Simulation summary

* amorphous indium gallium zinc oxide with an atomic ratio of In:Ga:Zn = 1:2:1, O atom (neighbours Ga at 1.85 Å (which has 5 O), Ga at 1.86 Å (4 O), Zn at 1.90 Å (4 O)), melt-quench model no. 4, without defects, 1 eV smearing, energy calibration from the experimental ZnO peak position: r2SCAN with half a core hole (remark: not checked against measurements; a learned potential made the glass) O K-edge absorption cross section at the 1st of 3 peaks 1.25 Mb, O K-edge XAS peak cross-section (peak 2 of 3) 1.02 Mb, O K-edge absorption cross section at the 3rd of 3 peaks 0.91 Mb
* low-density a-InGaZnO4 model with ρ = 5.24 g·cm⁻³, O atom (of a hydroxyl; neighbours Zn at 1.97 Å (which has 4 O), Zn at 2.17 Å (4 O), In at 2.20 Å (5 O); H at 0.970 Å; 0.97 Å from the defect) at interstitial H (charge +1; as a hydroxyl; nearest metals Zn at 2.4 Å, In at 2.6 Å, Zn at 2.6 Å, Zn at 2.8 Å and In at 2.9 Å), 1 eV broadening, energies calibrated against the measured ZnO peak: r2SCAN with half a core hole (remark: not checked against measurements; a learned potential made the glass) O K-edge absorption cross section at the 1st of 3 peaks 1.65 Mb, O K-edge XAS peak cross-section (peak 2 of 3) 0.69 Mb, O K-edge absorption cross section at the 3rd of 3 peaks 0.63 Mb
* amorphous indium gallium zinc oxide with an atomic ratio of In:Ga:Zn = 2:1:2, O atom (neighbours Ga at 1.97 Å (which has 3 O), Zn at 2.01 Å (4 O), In at 2.15 Å (4 O), In at 2.32 Å (6 O); 2.5 Å from the defect) at an O vacancy (charge 0; the missing O was bonded to 1 In, 1 Ga and 1 Zn; nearest metals Ga at 1.5 Å, Zn at 1.6 Å, In at 2.2 Å, Zn at 3.3 Å and Zn at 3.4 Å), 1 eV broadening, energies calibrated against the measured ZnO peak: LAK with a full core hole on r2SCAN geometries (remark: not checked against measurements; a learned potential made the glass) O K-edge absorption cross section at the 1st of 3 peaks 0.36 Mb, O K-edge XAS peak cross-section (peak 2 of 3) 1.01 Mb, O K-edge absorption cross section at the 3rd of 3 peaks 0.90 Mb
* amorphous indium gallium zinc oxide with an atomic ratio of In:Ga:Zn = 2:2:1, O atom (neighbours Ga at 1.87 Å (which has 4 O), Ga at 1.87 Å (5 O), Ga at 1.90 Å (5 O)), melt-quench model no. 2, without defects, 1 eV smearing, energy calibration from the experimental ZnO peak position: LAK with a full core hole on r2SCAN geometries (remark: not checked against measurements; a learned potential made the glass) O K-edge absorption cross section at the 1st of 2 peaks 1.44 Mb, O K-edge XAS peak cross-section (peak 2 of 2) 1.20 Mb
* amorphous In-Ga-Zn oxide (In:Ga:Zn = 3:1:2), O atom (neighbours Ga at 1.91 Å (which has 4 O), Zn at 2.00 Å (4 O), Zn at 2.07 Å (4 O), In at 2.27 Å (5 O)), defect-free, quenched sample 3, rearranged to a lower form, 1 eV broadening, energy scale calibrated to ZnO's measured peak: LAK with a full core hole on r2SCAN geometries (remark: not checked against measurements; a learned potential made the glass) O K-edge absorption cross section at the 1st of 3 peaks 1.04 Mb, O K-edge XAS peak cross-section (peak 2 of 3) 1.01 Mb, O K-edge absorption cross section at the 3rd of 3 peaks 0.52 Mb
* amorphous indium gallium zinc oxide with an atomic ratio of In:Ga:Zn = 3:1:1, O atom (neighbours Ga at 1.83 Å (which has 4 O), Zn at 1.86 Å (4 O), In at 2.04 Å (5 O); 3.11 Å from the defect) at an O vacancy (charge 0; the missing O was bonded to 1 In and 3 Zn; nearest metals In at 1.2 Å, Zn at 2.0 Å, Zn at 2.4 Å, Zn at 2.8 Å and Zn at 3.3 Å), 1 eV broadening, energies calibrated against the measured ZnO peak: LAK with a full core hole on r2SCAN geometries (remark: not checked against measurements; a learned potential made the glass) O K-edge XANES peak cross-section (only peak) 1.28 Mb
* amorphous In-Ga-Zn oxide (In:Ga:Zn = 1:1:4), O atom (neighbours Zn at 1.84 Å (which has 4 O), Zn at 1.97 Å (4 O), In at 2.05 Å (5 O)), defect-free, quenched sample 3, 1 eV broadening, energy scale calibrated to ZnO's measured peak: LAK with a full core hole on r2SCAN geometries (remark: not checked against measurements; a learned potential made the glass) O K-edge absorption cross section at the 1st of 4 peaks 0.72 Mb, O K-edge XAS peak cross-section (peak 2 of 4) 0.80 Mb, O K-edge absorption cross section at the 3rd of 4 peaks 0.63 Mb, O K-edge absorption cross section at the 4th of 4 peaks 0.40 Mb
* amorphous In-Ga oxide (In:Ga = 1:1), O atom (neighbours Ga at 1.92 Å (which has 4 O), Ga at 2.09 Å (5 O), In at 2.25 Å (6 O), In at 2.28 Å (6 O)), defect-free, quenched sample 1, 1 eV broadening, energy scale calibrated to ZnO's measured peak: r2SCAN with a full core hole (remark: not checked against measurements; a learned potential made the glass) O K-edge absorption cross section at the 1st of 3 peaks 1.27 Mb, O K-edge XAS peak cross-section (peak 2 of 3) 0.97 Mb, O K-edge absorption cross section at the 3rd of 3 peaks 0.99 Mb
* amorphous In-Zn-O with In:Zn = 1:3, O atom (neighbours Zn at 2.05 Å (which has 4 O), Zn at 2.05 Å (4 O), Zn at 2.13 Å (3 O), In at 2.16 Å (5 O); 1.91 Å from the defect) at an O vacancy (charge 0; the missing O was bonded to 1 In and 3 Zn; nearest metals Zn at 1.4 Å, Zn at 1.8 Å, In at 2.0 Å, Zn at 2.5 Å and Zn at 3.1 Å), 1 eV broadening, energies calibrated against the measured ZnO peak: r2SCAN with a full core hole (remark: not checked against measurements; a learned potential made the glass; the structure isn't a minimum in HSE06) O K-edge absorption cross section at the 1st of 2 peaks 1.04 Mb, O K-edge XAS peak cross-section (peak 2 of 2) 0.46 Mb
* amorphous indium gallium zinc oxide with an atomic ratio of In:Ga:Zn = 1:1:2, O atom (neighbours Ga at 1.80 Å (which has 4 O), Ga at 1.96 Å (6 O), In at 2.09 Å (5 O)), melt-quench model no. 2, without defects, 1 eV smearing, energy calibration from the experimental ZnO peak position: r2SCAN with half a core hole (remark: not checked against measurements; a learned potential made the glass) O K-edge absorption cross section at the 1st of 4 peaks 1.03 Mb, O K-edge XAS peak cross-section (peak 2 of 4) 0.92 Mb, O K-edge absorption cross section at the 3rd of 4 peaks 0.91 Mb, O K-edge absorption cross section at the 4th of 4 peaks 0.57 Mb
* amorphous indium gallium zinc oxide with an atomic ratio of In:Ga:Zn = 5:1:6, O atom (neighbours Zn at 1.99 Å (which has 4 O), In at 2.12 Å (5 O), In at 2.16 Å (5 O)), melt-quench model no. 2, without defects, 1 eV smearing, energy calibration from the experimental ZnO peak position: r2SCAN with half a core hole (remark: not checked against measurements; a learned potential made the glass) O K-edge absorption cross section at the 1st of 4 peaks 1.10 Mb, O K-edge XAS peak cross-section (peak 2 of 4) 0.79 Mb, O K-edge absorption cross section at the 3rd of 4 peaks 0.88 Mb, O K-edge absorption cross section at the 4th of 4 peaks 0.57 Mb
* amorphous In-Ga-Zn oxide (In:Ga:Zn = 2:1:1), O atom (neighbours Ga at 1.86 Å (which has 5 O), Zn at 1.87 Å (4 O), In at 2.05 Å (5 O); 2.51 Å from the defect) at an O vacancy (charge +2; the missing O was bonded to 2 In and 2 Zn; nearest metals Zn at 2.2 Å, Zn at 2.4 Å, In at 2.5 Å, In at 2.7 Å and Ga at 2.9 Å), 1 eV broadening, energy scale calibrated to ZnO's measured peak: r2SCAN with half a core hole (remark: not checked against measurements; a learned potential made the glass; includes a lasting rearrangement of the glass) O K-edge absorption cross section at the 1st of 4 peaks 0.77 Mb, O K-edge XAS peak cross-section (peak 2 of 4) 1.06 Mb, O K-edge absorption cross section at the 3rd of 4 peaks 0.71 Mb, O K-edge absorption cross section at the 4th of 4 peaks 0.63 Mb
* amorphous indium gallium zinc oxide with an atomic ratio of In:Ga:Zn = 4:2:3, O atom (neighbours Zn at 1.93 Å (which has 4 O), Zn at 2.02 Å (4 O), In at 2.06 Å (5 O)), melt-quench model no. 1, without defects, 1 eV smearing, energy calibration from the experimental ZnO peak position: r2SCAN with a full core hole (remark: not checked against measurements; a learned potential made the glass) O K-edge absorption cross section at the 1st of 3 peaks 1.00 Mb, O K-edge XAS peak cross-section (peak 2 of 3) 0.57 Mb, O K-edge absorption cross section at the 3rd of 3 peaks 0.42 Mb
* amorphous indium gallium zinc oxide with an atomic ratio of In:Ga:Zn = 1:3:2, O atom (of a hydroxyl; neighbours Zn at 2.00 Å (which has 4 O), Zn at 2.06 Å (4 O), In at 2.26 Å (5 O); H at 1.000 Å; 1.0 Å from the defect) at interstitial H (charge +1; as a hydroxyl; nearest metals Zn at 2.5 Å, In at 2.5 Å, Ga at 2.5 Å, Zn at 2.6 Å and In at 2.7 Å), 1 eV broadening, energies calibrated against the measured ZnO peak: r2SCAN with a full core hole (remark: not checked against measurements; a learned potential made the glass) O K-edge absorption cross section at the 1st of 3 peaks 0.71 Mb, O K-edge XAS peak cross-section (peak 2 of 3) 0.80 Mb, O K-edge absorption cross section at the 3rd of 3 peaks 1.41 Mb
* amorphous In2O3 (a-In2O3), O atom (neighbours In at 2.15 Å (which has 5 O), In at 2.15 Å (5 O), In at 2.18 Å (5 O), In at 2.41 Å (5 O)), melt-quench model no. 2, without defects, 1 eV smearing, energy calibration from the experimental ZnO peak position: r2SCAN with half a core hole (remark: not checked against measurements; a learned potential made the glass) O K-edge absorption cross section at the 1st of 3 peaks 1.32 Mb, O K-edge XAS peak cross-section (peak 2 of 3) 0.83 Mb, O K-edge absorption cross section at the 3rd of 3 peaks 0.55 Mb
* amorphous indium gallium zinc oxide with an atomic ratio of In:Ga:Zn = 10:1:1, O atom (neighbours Ga at 1.83 Å (which has 4 O), In at 2.11 Å (5 O), In at 2.14 Å (6 O)), melt-quench model no. 4, without defects, 1 eV smearing, energy calibration from the experimental ZnO peak position: r2SCAN with half a core hole (remark: not checked against measurements; a learned potential made the glass) O K-edge absorption cross section at the 1st of 3 peaks 1.05 Mb, O K-edge XAS peak cross-section (peak 2 of 3) 0.79 Mb, O K-edge absorption cross section at the 3rd of 3 peaks 0.90 Mb
* amorphous In-Ga oxide (In:Ga = 3:1), O atom (neighbours Ga at 1.81 Å (which has 4 O), Ga at 1.99 Å (5 O), In at 2.10 Å (6 O)), defect-free, quenched sample 2, 1 eV broadening, energy scale calibrated to ZnO's measured peak: r2SCAN with half a core hole (remark: not checked against measurements; a learned potential made the glass) O K-edge absorption cross section at the 1st of 3 peaks 0.92 Mb, O K-edge XAS peak cross-section (peak 2 of 3) 0.88 Mb, O K-edge absorption cross section at the 3rd of 3 peaks 0.99 Mb
* amorphous In-Ga-Zn oxide (In:Ga:Zn = 4:1:1), O atom (neighbours Ga at 1.84 Å (which has 4 O), Zn at 1.87 Å (4 O), In at 2.15 Å (5 O)), defect-free, quenched sample 4, 1 eV broadening, energy scale calibrated to ZnO's measured peak: r2SCAN with half a core hole (remark: not checked against measurements; a learned potential made the glass) O K-edge absorption cross section at the 1st of 4 peaks 0.99 Mb, O K-edge XAS peak cross-section (peak 2 of 4) 0.96 Mb, O K-edge absorption cross section at the 3rd of 4 peaks 0.93 Mb, O K-edge absorption cross section at the 4th of 4 peaks 0.55 Mb
* amorphous indium gallium zinc oxide with an atomic ratio of In:Ga:Zn = 5:1:3, O atom (neighbours In at 2.07 Å (which has 5 O), In at 2.12 Å (6 O), In at 2.23 Å (5 O), In at 2.28 Å (5 O); 2.43 Å from the defect) at an O vacancy (charge +2; the missing O was bonded to 3 In; nearest metals In at 2.1 Å, In at 2.4 Å, In at 2.5 Å, Ga at 3.1 Å and Zn at 3.5 Å), 1 eV broadening, energies calibrated against the measured ZnO peak: r2SCAN with half a core hole (remark: not checked against measurements; a learned potential made the glass) O K-edge absorption cross section at the 1st of 5 peaks 0.94 Mb, O K-edge XAS peak cross-section (peak 2 of 5) 0.85 Mb, O K-edge absorption cross section at the 3rd of 5 peaks 0.86 Mb, O K-edge absorption cross section at the 4th of 5 peaks 0.76 Mb, O K-edge absorption cross section at the 5th of 5 peaks 0.63 Mb
* amorphous indium gallium zinc oxide with an atomic ratio of In:Ga:Zn = 1:3:6, O atom (neighbours Zn at 1.91 Å (which has 4 O), Zn at 1.98 Å (4 O), Zn at 1.99 Å (4 O), Zn at 2.08 Å (5 O)), melt-quench model no. 1, without defects, 1 eV smearing, energy calibration from the experimental ZnO peak position: r2SCAN with half a core hole (remark: not checked against measurements; a learned potential made the glass) O K-edge absorption cross section at the 1st of 2 peaks 1.13 Mb, O K-edge XAS peak cross-section (peak 2 of 2) 1.12 Mb
* amorphous Ga2O3 (a-Ga2O3), O atom (neighbours Ga at 1.82 Å (which has 4 O), Ga at 1.87 Å (5 O), Ga at 1.94 Å (5 O); 3.14 Å from the defect) at an O vacancy (charge +2; the missing O was bonded to 3 Ga; nearest metals Ga at 1.8 Å, Ga at 2.2 Å, Ga at 2.4 Å, Ga at 2.4 Å and Ga at 3.2 Å), 1 eV broadening, energies calibrated against the measured ZnO peak: r2SCAN with half a core hole (remark: not checked against measurements; a learned potential made the glass; includes a lasting rearrangement of the glass) O K-edge absorption cross section at the 1st of 3 peaks 1.12 Mb, O K-edge XAS peak cross-section (peak 2 of 3) 0.70 Mb, O K-edge absorption cross section at the 3rd of 3 peaks 0.64 Mb
* amorphous In-Zn-O with In:Zn = 1:1, O atom (neighbours Zn at 1.95 Å (which has 5 O), Zn at 2.02 Å (4 O), In at 2.16 Å (4 O), In at 2.17 Å (5 O)), melt-quench model no. 2, without defects, 1 eV smearing, energy calibration from the experimental ZnO peak position: r2SCAN with half a core hole (remark: not checked against measurements; a learned potential made the glass) O K-edge absorption cross section at the 1st of 3 peaks 0.80 Mb, O K-edge XAS peak cross-section (peak 2 of 3) 1.23 Mb, O K-edge absorption cross section at the 3rd of 3 peaks 0.50 Mb